With r2SCAN+U, we obtain for Mn$_3$Mo$_3$O$_8$ (C2/m) a net spin moment of 0.21 μB per atom. With GGA-PBE, we obtain for AlNiPt (P-3m1) a net spin moment of 0.00 μB per atom. Calculations on Cl$_6$KMn$_4$N (Pma2) with HSE06 yield a net spin moment of 0.00 μB per atom. Calculations on Sb$_2$O$_5$ (diantimony pentoxide) (F-43m) with r²SCAN yield a net spin moment of 0.00 μB per atom. Calculations on BaLiNbS$_4$ (I-4) with GGA-PBE yield a net spin moment of 0.00 μB per atom. With r²SCAN, we obtain for Cl$_2$Eu$_2$H$_4$Zn (P3) a net spin moment of 1.56 μB per atom. With r2SCAN+U+rVV10, we obtain for Cu2CoBr4 (I-42m) a net spin moment of 0.00 μB per atom. With LDA, we obtain for Mo3Fe9Ga4Al2 (Pmmn) a net spin moment of 0.00 μB per atom. With r²SCAN, we obtain for GaRe$_2$Ta$_2$ (R-3m) a net spin moment of 0.00 μB per atom. With r2SCAN+U, we obtain for Gd$_2$O$_6$W (P2$_1$2$_1$2$_1$) a net spin moment of 0.00 μB per atom. Calculations on BaNb$_2$O$_6$ (barium metaniobate) (P4/mmm) with r²SCAN yield a net spin moment of 0.00 μB per atom. With r2SCAN0, we obtain for BeCaCs$_2$F$_6$ (Fm-3m) a net spin moment of 0.00 μB per atom. With r2SCAN+rVV10, we obtain for BaP$_2$S$_4$Si$_3$ (C2/c) a net spin moment of 0.00 μB per atom. Calculations on GdMn$_2$O$_8$Sr$_3$ (Amm2) with r²SCAN (remark: the magnetic order is undecided) yield a net spin moment of 0.00 μB per atom. Calculations on MnOsSiV (F-43m) with r²SCAN yield a net spin moment of 0.00 μB per atom. Calculations on β-tin-type indium(III) antimonide with r2SCAN+rVV10 yield a net spin moment of 0.00 μB per atom. With r²SCAN, we obtain for Ca2LaLuO5 (R3m) a net spin moment of 0.00 μB per atom. With r2SCAN+U, we obtain for Ac$_2$MnO$_6$Tc (Fm-3m) a net spin moment of 0.20 μB per atom. Calculations on Cr$_2$F$_{12}$GaK$_4$ (I4$_1$md) with r²SCAN yield a net spin moment of 0.00 μB per atom. With r²SCAN, we obtain for B$_2$CTi$_2$ (P6$_3$/mmc) a net spin moment of 0.00 μB per atom. With GGA-PBEsol, we obtain for NaRu2As2 (Pnma) a net spin moment of 0.00 μB per atom. Calculations on MgMn$_3$Rh$_4$Te$_4$ (P-4m2) with r²SCAN yield a net spin moment of 0.00 μB per atom. Calculations on BaNi$_2$S$_3$ (Cmcm) with r²SCAN (remark: the magnetic order is undecided) yield a net spin moment of 0.00 μB per atom. Calculations on Ru$_3$Sb$_2$SiTi$_3$ (P-62m) with r²SCAN yield a net spin moment of 0.00 μB per atom. With optB86b-vdW, we obtain for BiPo$_3$Tm (R3m) (remark: 4f moments left out) a net spin moment of 0.00 μB per atom. Calculations on NaLu3O5 (Cm) with r2SCAN+rVV10 yield a net spin moment of 0.00 μB per atom. Calculations on L10 RhTi with GGA-PBE yield a net spin moment of 0.00 μB per atom. Calculations on MgGe(BO3)2 (P312) with r²SCAN yield a net spin moment of 0.00 μB per atom. Calculations on BP$_2$Rb$_3$ (C2/c) with r²SCAN yield a net spin moment of 0.00 μB per atom. Calculations on Sr2MnVO6 (Fm-3m) with r2SCAN+U yield a net spin moment of 0.00 μB per atom. With GGA-PBE, we obtain for Hf$_2$MoRe$_3$ (P6$_3$/mmc) a net spin moment of 0.00 μB per atom. Calculations on CoH$_6$KMg (C2/m) with GGA-PBE yield a net spin moment of 0.00 μB per atom.